Computed values

N2O adsorbed on bare Ir(111), coverage 0.98 per nm², intact by rev-vdW-DF2 (remark: the same calculation in r2SCAN+rVV10 missed its lab check; at best metastable, as a reacted form is lower in r2SCAN+rVV10) => adsorption energy, negative when adsorption is favourable -0.48 eV
bare copper(111), reaction HfCp(NMe2)3 → C11H22HfN3* + H* (by C-H scission; HfCp(NMe2)3 = (cyclopentadienyl)tris(dimethylamido)hafnium) at a full inhibitor layer of butyl(dimethylamino)dimethylsilane (bound by SiMe2(nBu)(NMe2) → SiC8H20N* + ½ H2; 1.3 per nm²), supercell area 1.48 nm², p_gas = 10 Pa by transition-state theory on optB88-vdW//r2SCAN+rVV10 (remark: not checked against measurements; a product has no bond to the surface, and might desorb; with estimated vibrations) => log10 of the back-reaction rate constant in s⁻¹ at 250 °C 12.6
ZnO(0001) (wurtzite, hydroxylated, 5.6 bridging OH/nm²), C atom (in C2H5S; bonded to 2 H, C and S) of the adsorbed product of the step OH* + EtSH → SEt* + H2O, 0.92 nm⁻² coverage by HSE06 ΔSCF on r2SCAN+rVV10 geometries (remark: not checked against measurements; the slab has an unscreened polarization field; the product may have lower forms) => core-level C 1s binding-energy shift (relative to C bonded to 2 H, C and S in gaseous EtSH) -2.63 eV
germanium (space group Fd-3m) substitutionally doped with aluminum to 3.4×10²⁰ atoms/cm³ (0.781 atomic percent), neutral dopants on a regular lattice, r2SCAN cell of the dopant-free crystal, SOC off, L valley used for the CBM by LAK on r2SCAN geometries (remark: the same calculation in HSE06 missed its lab check) => calculated E_g(doped) − E_g(undoped), taken between host-like band edges -0.017 eV
the gas-phase reaction Ti(OMe)4 + HF → TiF(OMe)3 + MeOH by ωB97M-V//PBE0-D3(BJ) (remark: not checked against measurements) => ΔH_rxn at 298 K -49.2 kJ mol⁻¹, free energy change ΔG for the reaction at 298 K, 1 bar -54 kJ mol⁻¹, free energy change ΔG for the reaction at 500 K, 1 bar -59 kJ mol⁻¹, free energy change ΔG for the reaction at 700 K, 1 bar -63 kJ mol⁻¹
dissociative attachment process e + Si3H8 → H + SiH(SiH3)2⁻ in the gas phase by r2SCAN-D4//ωB97X-D3(BJ) (remark: not checked against measurements) => thermodynamic threshold energy at 0 K 1.41 eV
reaction NbF5(g) + SiH2Cl2(g) → Nb(SiHCl2)F4(g) + HF(g) by PBE0-D3(BJ)//ωB97X-D3(BJ) (remark: not checked against measurements) => 298 K activation enthalpy for the singlet channel measured from the separated-reactant asymptote 151.9 kJ mol⁻¹
the Σ27 (552)[1-10] symmetric tilt grain boundary in CsCl-type IrAl by PBEsol + Landauer transport (remark: the same calculation in r2SCAN missed its lab check on pure metals' clean boundaries; a lower structure may exist; may not be converged) => AR 11.1 fΩ m², mean reflection coefficient for electrons 78.3 %, G/A (Landauer) 0.07053 ×10¹⁵ S/m²
CaF2-type CoSi2, Ta replacing Co (Ta_Co) by RPBE (remark: not checked against measurements) => lowest principal elastic dipole moment (positive sign: defect expands the lattice) 4.1 eV, median of the three elastic dipole tensor eigenvalues (positive when the crystal tends to expand) 19.5 eV, largest principal value of the elastic dipole tensor (positive for lattice expansion) 19.5 eV
Al(CH3)2Cp adsorbed on Al-terminated γ-TiAl(110) by rev-vdW-DF2 (remark: this method missed its lab check; some starts fell apart, so it may be short-lived) => formation energy (against Al(CH3)2Cp(g)) -1.13 eV, formation energy relative to Al(s), CH4(g) and H2(g) 5.91 eV
a-InGaZnO4 model prepared by cooling at 270 K/ps, Ga atom (neighbours O at 1.86, 1.90 and 1.91 Å; H at 1.67 and 2.05 Å; nearest metal Zn at 3.17 Å; 1.67 Å from the defect) at an O vacancy holding two H (charge 0; as two H on metals; the missing O was bonded to 1 In, 1 Ga and 2 Zn; nearest metals Ga at 1.8 Å, Zn at 2.0 Å, In at 2.2 Å, Zn at 2.3 Å and In at 3.6 Å) by LAK ΔSCF on r2SCAN geometries (remark: not checked against measurements; a learned potential made the glass) => ΔBE(Ga 2p) relative to the Ga mean in the defect-free film 0.33 eV
CH3CH2CH2CH3 adsorbed on Al-terminated θ-CuAl2(001) by rev-vdW-DF2 (remark: this method missed its lab check on binding energies) => free energy of adsorption with harmonic vibrational contributions at 200 °C and 10 Pa 0.75 eV, free energy of adsorption with harmonic vibrational contributions at 300 °C and 10 Pa 0.97 eV, free energy of adsorption with harmonic vibrational contributions at 400 °C and 10 Pa 1.19 eV